{"compound": "Mg₂Ba₄AsO₅", "space_group": "P1, No. 1", "system": "dopants far apart", "method": "HSE06", "remark": "doubtful: it includes the strain energy of another functional's geometry", "energy of the pair relative to the two isolated defects [eV]": -3.459}
{"compound": "In₂Sc₂K₄PO₇", "space_group": "P1, No. 1", "system": "middle dopant pair", "method": "r2SCAN+rVV10", "energy of the pair relative to the two isolated defects [eV]": -2.777}
{"compound": "Zn₂Cu₅CdAu₈", "space_group": "Cm, No. 8", "system": "close dopant pair", "method": "SOGGA11", "remark": "doubtful: it includes the strain energy of another functional's geometry", "energy of the pair relative to the two isolated defects [eV]": -0.154}
{"compound": "In4Al7GeP12", "space_group": "P1", "system": "close pair", "method": "r2SCANh", "remark": "doubtful: it includes the strain energy of another functional's geometry", "energy of the pair relative to the two isolated defects [eV]": -0.326}
{"compound": "ScMg₁₁B₄N₁₂", "space_group": "Cmmm, No. 65", "system": "middle dopant pair", "method": "r2SCAN+rVV10", "remark": "doubtful", "energy of the pair relative to the two isolated defects [eV]": 0.335}
{"compound": "Zn2Au10Ga9Sb9", "space_group": "P31m", "system": "close pair", "method": "r²SCAN", "remark": "doubtful: the reference from which the result counts may be unsound", "energy of the pair relative to the two isolated defects [eV]": -0.159}
{"compound": "CdAg5Al10", "space_group": "Cm", "system": "close pair", "method": "HSE06", "remark": "doubtful: it includes the strain energy of another functional's geometry", "energy of the pair relative to the two isolated defects [eV]": -0.214}
{"compound": "PtPd₈Te₆", "space_group": "Cm, No. 8", "system": "close dopant pair", "method": "HISS", "remark": "doubtful: it includes the strain energy of another functional's geometry", "energy of the pair relative to the two isolated defects [eV]": 0.127}
{"compound": "Al₇Ti₈Ge", "space_group": "Fmmm, No. 69", "system": "middle dopant pair", "method": "HISS", "remark": "doubtful: it includes the strain energy of another functional's geometry", "energy of the pair relative to the two isolated defects [eV]": 0.048}
{"compound": "Sn₂Ge₂BSi₇", "space_group": "Cm, No. 8", "system": "dopants far apart", "method": "HSE06", "remark": "doubtful: it includes the strain energy of another functional's geometry", "energy of the pair relative to the two isolated defects [eV]": -0.186}
{"compound": "Nb₁₀Ta₅ScC₈", "space_group": "Pm, No. 6", "system": "close dopant pair", "method": "CHGNet 0.3.0 (machine-learned potential)", "energy of the pair relative to the two isolated defects [eV]": 0.156}
{"compound": "Mg₁₂B₂₃C", "space_group": "C2, No. 5", "system": "middle dopant pair", "method": "r²SCAN", "remark": "doubtful", "energy of the pair relative to the two isolated defects [eV]": -0.009}
{"compound": "PdSi₇O₁₆", "space_group": "P1, No. 1", "system": "middle dopant pair", "method": "SevenNet-l3i5 (machine-learned potential)", "remark": "doubtful: the cells may differ in a second way, such as a distortion that only some of them made, so their differences needn't come from the stated change", "energy of the pair relative to the two isolated defects [eV]": -0.166}
{"compound": "Ga₈PGeAs₅Sb", "space_group": "P1, No. 1", "system": "close dopant pair", "method": "SG4", "remark": "doubtful: it includes the strain energy of another functional's geometry", "energy of the pair relative to the two isolated defects [eV]": 0.057}
{"compound": "Pd₇SeTe₈", "space_group": "P3m1, No. 156", "system": "close dopant pair", "method": "HSE06", "remark": "doubtful: it includes the strain energy of another functional's geometry", "energy of the pair relative to the two isolated defects [eV]": -0.208}
{"compound": "SnGa₈Fr₆", "space_group": "Cm, No. 8", "system": "dopants far apart", "method": "HSE06", "remark": "doubtful: it includes the strain energy of another functional's geometry", "energy of the pair relative to the two isolated defects [eV]": 0.093}